compound & symmetry & case & experiment & theory & remark & result \\
\hline
Li$_{2}$CuTi intermetallic & P4/mmm, no. 123 & at a pressure of 16 GPa & - & PBE & doubtful & DOS within ~0.2 eV of E$_{F}$ 1.123 states/eV per atom; mean magnitude of the group velocity on the Fermi surface 2.566 10⁵ m/s; spin polarization near the Fermi level 15.86 %; largest on-site spin moment 0.172 μB \\
ordered WS$_{1.5}$Te$_{0.5}$ & P3m1, no. 156 & - & - & GW (G0W0 from PBE) & - & calculated band-gap energy 0.88 eV \\
Ta$_{3}$Ge$_{4}$Si$_{2}$ & C2, no. 5 & - & - & PET-OMat-S (machine-learned potential) & - & cell volume per atom 15.9 Å³ per atom \\
lanthanum zinc titanate & R$\bar{3}$, no. 148 & under biaxial strain of -1% in the (0001) plane & - & PBEsol & - & strain energy per atom 2.776 meV per atom; mean in-plane stress σ$_{∥}$ (positive = tensile) -3.437 GPa \\
BiRuO$_{3}$ (bismuth ruthenium oxide) & R3m, no. 160 & - & - & MACE-MPA-0 (machine-learned potential) & - & polycrystalline shear modulus in the Voigt-Reuss-Hill approximation 42.72 GPa; Young's modulus (Voigt–Reuss–Hill average) 114.3 GPa; second-order elastic constant C$_{11}$ 179.8 GPa; second-order elastic constant C$_{12}$ 97.86 GPa; second-order elastic constant C$_{13}$ 85.45 GPa; second-order elastic constant C$_{33}$ 163.2 GPa \\
GaS & - & sheet & - & optB88-vdW & - & minimum optical phonon frequency ω$_{min}$ at the Γ point (imaginary modes negative) 73.59 1/cm \\
silver cobalt oxide & P4/mmm, no. 123 & at a pressure of 16 GPa & - & PBE & not the ground state & ΔV/V -9.715 % \\
Bi$_{3}$SbSe$_{6}$ & - & sheet & - & PBEsol & - & formation energy from the elements -0.33 eV per atom \\
Ti3Ta2Al11 & P4mm & - & - & PBE & doubtful: it includes the strain energy of another functional's geometry & formation energy from the elements -0.35 eV per atom \\
VMoSi4 & F222 & - & - & rev-vdW-DF2 & - & DOS within ~0.2 eV of E$_{F}$ 0.533 states/eV per atom \\
Ti$_{4}$IrCu$_{3}$ intermetallic & P4/mmm, no. 123 & - & - & MACE-MPA-0 (machine-learned potential) & - & second-order elastic constant C$_{44}$ 67.88 GPa \\
Ni$_{2}$InSb (nickel indium antimonide) & Fm$\bar{3}$m, no. 225 & at a pressure of 8 GPa & - & MACE-MPA-0 (machine-learned potential) & - & cell volume per atom 15.4 Å³ per atom \\
hexagonal tungsten molybdenum rhenium sulfide (WMo2ReS8) & P-6m2, hexagonal & - & - & GFN1-xTB (tight binding) & doubtful: it relaxed to a cell whose proportions differ from the given one's by over 8% & calculated band-gap energy 0.00 eV \\
SnZnCu$_{2}$S$_{3}$Se & C2, no. 5 & - & - & PBE0 & - & calculated band-gap energy 1.94 eV \\
GaAl$_{2}$As$_{3}$ (gallium aluminum arsenide) & P3m1, no. 156 & - & - & PET-OMAD-S (machine-learned potential) & - & cell volume per atom 22.9 Å³ per atom \\
orthorhombic perovskite barium titanate & - & +3% strain applied along the [010] axis & unstrained BaTiO3 (P4mm): smallest direct gap = 3.05 eV (298 K, optical absorption) & SCAN & - & calculated direct gap E$_{g}$,dir 3.384 eV \\
2H-silicon carbide & P6$_{3}$mc, no. 186 & initial structure: wurtzite & band gap = 3.2 eV (2H) & rSCAN & - & calculated band-gap energy 2.72 eV \\
Si$_{2}$GeO$_{6}$ & C222, no. 21 & under biaxial strain of -2.4% in the (001) plane & - & HSE06@PBE & - & calculated band-gap energy 6.39 eV \\
Ti$_{2}$P$_{2}$As$_{3}$I$_{3}$ & Cm, no. 8 & +3% strain applied along the [010] axis & - & PBE+D3(BJ) & - & cell volume per atom 24.5 Å³ per atom \\
Ni$_{2}$PtGeSi$_{2}$ & Pmm2, no. 25 & at a pressure of 8 GPa & - & PBEsol & - & DOS within ~0.4 eV of E$_{F}$ 0.258 states/eV per atom \\
titanium dioxide & R32, no. 155 & - & TiO2 (anatase, I41/amd): smallest direct gap = 3.5 eV & HSE06 & - & calculated direct gap E$_{g}$,dir 5.392 eV \\
Cu3NbSe2S2 & Cmm2 & -0.5% biaxial strain in the (001) plane & - & MACE-MPA-0 (machine-learned potential) & - & cell volume per atom 22.3 Å³ per atom \\
LiCrTe$_{2}$ (lithium chromium telluride) & P$\bar{3}$m1, no. 164 & - & - & HSE03 & - & total magnetic moment per atom 0.75 μ_B/atom \\
AlGaScInO$_{6}$ & R3, no. 146 & +1.5% strain applied along the [0001] axis & - & PBEsol & - & CBM effective mass 0.34 m₀ \\